Q: What does r2SCAN on r2SCAN+rVV10 geometries give for a C atom (in CH2O; bonded to 2 H and O, and to Ru of the surface) of the adsorbed product of the step OMe* → H2C=O* + H* (earlier: OMe is adsorbed alone) on Ru(0001) (clean surface) (adsorbed at an areal density of 0.99/nm²) (remark: the product may have lower forms)?
A: The Bader charge of C (ground state) is 0.35 e, the Bader charge of C (with the core hole, counting its charge) is -0.56 e and the adsorbate's gain of Bader electrons with the core hole (which overstates the charge transfer) is 0.79.

Q: What does harmonic transition-state theory on optB88-vdW//rev-vdW-DF2 give for the elementary step cyclo[CCHCH(O)CHCH]* → cyclo[CCCH(O)CHCH]* + H* on the Mo(321) surface (remark: the same calculation in rev-vdW-DF2 missed its lab check on barriers)?
A: The log10 of the forward rate constant in s⁻¹ (200 °C) is 10.7, the log10 of the forward rate constant in s⁻¹ (300 °C) is 11.2, the log10 of the forward rate constant in s⁻¹ (400 °C) is 11.6 and the log10 of the backward rate constant in s⁻¹ (300 °C, per site at unit coverages) is 3.2.

Task: estimate the transition-state theory with Eckart tunneling on r2SCAN-D4//ωB97X-D3(BJ) result for the gas-phase reaction Si(CH3)3(OCH3) + Si(OCH3)(OSiH3)3 → Si(CH3)3(OSi(OSiH3)3) + CH3OCH3 (second reactant: a molecular model of a methoxy group; surface modeled: silica) (remark: not checked against measurements).
Answer: log10 of the rate constant in cm³ molecule⁻¹ s⁻¹ (100 °C, high-pressure limit) -57.8, log10 of the rate constant in cm³ molecule⁻¹ s⁻¹ (200 °C, high-pressure limit) -49.3, log10 of the rate constant in cm³ molecule⁻¹ s⁻¹ (300 °C, high-pressure limit) -43.7 and log10 of the rate constant in cm³ molecule⁻¹ s⁻¹ (400 °C, high-pressure limit) -39.7

Q: What does r2SCAN give for Rh on Ta's site in amorphous Ir45Ta55 (mean over sites) (remark: not checked against measurements; a learned potential made the glass; only 2 sites gave a value; sites were chosen for an easy hop of the host's atom)?
A: The binding energy to a neighbouring Ta vacancy (positive if they attract) is -0.73 eV and the barrier to hop into a neighbouring Ta vacancy is 0.51 eV.

Task: estimate the transition-state theory on optB88-vdW//r2SCAN+rVV10 result for the reaction N-H* + MoO2Cl2 → N-MoOCl2(OH)* on TiN(111) slab with NH groups filling all the positions that would continue the N sublattice (0.93 nm² surface unit cell, gas-phase pressure of 10 Pa) (remark: r2SCAN+rVV10 missed its lab check on sticking probabilities; crowded by its periodic images; the adsorbed molecule is an ion).
Answer: Arrhenius activation energy of the reaction from the adsorbed state (250 °C) 0.79 eV, log10 of the rate constant of the reaction from the adsorbed state in s⁻¹ (250 °C) 4.4 and log10 of the forward rate per site in s⁻¹, ignoring the reverse reaction (250 °C) 1.9

Task: estimate the detailed balance with unit sticking on optB88-vdW//rev-vdW-DF2 result for AlCpCl2 adsorbed on Al/Sc-terminated Al3Sc(111) (remark: the same calculation in rev-vdW-DF2 missed its lab check on binding energies; some starts fell apart, so it may be short-lived).
Answer: log10 of the desorption rate constant in s⁻¹ (200 °C) -4.3, log10 of the desorption rate constant in s⁻¹ (300 °C) -0.6 and log10 of the desorption rate constant in s⁻¹ (400 °C) 2.0

Q: What does r2SCAN with semicore states give for an O atom (bonded to 2 In, 1 Ga and 1 Zn at 1.94 to 2.21 Å) in amorphous phase of In-Ga-Zn-O with 3:1:1 cation stoichiometry (quenched sample no. 2, free of defects) (remark: such values missed their lab check; a learned potential made the glass)?
A: The quadrupole coupling C_Q of ¹⁷O is 1.66 MHz.

Task: estimate the r2SCAN result for Li on Zn's site next to Sn on Ga's site in InGaZnO4 (P2/m) (Ga and Zn ordered in rows, charge 0) (remark: such values missed their lab check, which had only other elements).
Answer: initial-state Ga 2p binding-energy shift from the perfect crystal (one atom 2.8 Å from the defect's centre) 0.14 eV, initial-state Ga 2p binding-energy shift from the perfect crystal (one atom 2.9 Å from the defect's centre) -0.10 eV, initial-state Zn 2p binding-energy shift from the perfect crystal (one atom 2.9 Å from the defect's centre, the lower in value of 2 sorts there) -0.08 eV, initial-state Zn 2p binding-energy shift from the perfect crystal (one atom 2.9 Å from the defect's centre, the higher in value of 2 sorts there) 0.16 eV, initial-state Zn 2p binding-energy shift from the perfect crystal (one atom 4.3 Å from the defect's centre) -0.12 eV and initial-state Ga 2p binding-energy shift from the perfect crystal (one atom 4.3 Å from the defect's centre) -0.17 eV

Q: What does r2SCAN+rVV10//rev-vdW-DF2 give for SiICH2CHCH2 adsorbed on NiSi(111) exposing both Ni and Si atoms (remark: the same calculation in rev-vdW-DF2 missed its lab check; the surface itself rearranges)?
A: The formation energy (against CH4(g), SiH4(g), HI(g) and H2(g)) is -0.07 eV.

Task: estimate the r2SCAN+rVV10 result for the reaction O-SiH3* + NH3 → O-SiH2(NH2)* + H2 (co-reactant's ligand exchange; following O-H* + SiH3(NiPr2) → O-SiH3* + HNiPr2; the grafted Si is bonded to one O of the surface) on hydroxylated α-cristobalite SiO2(101) with 4.9 single silanols per nm² (periodic surface cell, 1.63 nm²).
Answer: zero-point correction to the activation barrier (from the adsorbed state) -0.06 eV, zero-point correction to the transition-state energy (relative to the separated reactants) 0.02 eV, zero-point correction to the adsorption energy before reaction 0.09 eV and zero-point correction to the reaction energy (from the separated reactants to the separated products) -0.12 eV

Task: estimate the r2SCAN + Boltzmann transport with a constant mean free path result for HgTl (Pm-3m) (r2SCAN structure) (remark: this method missed its lab check).
Answer: ordinary weak-field Hall coefficient at 295 K (negative if electron-like) -2.85 ×10⁻¹⁰ m³/C

Q: What does RPBE//r2SCAN+rVV10 give for the reaction SiMe2(NMe2)2 → SiMe2(NMe2)* + NMe2* (dissociative adsorption) on bare monoclinic HfO2(-111) (1.31 nm² cell) (remark: r2SCAN+rVV10 missed its lab check on barriers; the saddle may be that of another motion)?
A: The activation barrier (from the adsorbed state) is 0.59 eV, the transition-state energy (relative to the separated reactants) is 1.12 eV, the reverse barrier is 0.26 eV and the overall barrier (largest rise from any state to a later one) is 1.12 eV.